| Compound | Case | Theory | Remark | Share of sites whose stable charge is +1 [%] |
|---|---|---|---|---|
| interstitial H in amorphous In-Sb-O with an In/Sb atomic ratio of 5/1 | 12 sampled sites that can trap electrons, Fermi level at the conduction band minimum | DFT-HSE06 | a learned potential made the glass; not checked against measurements | 100 |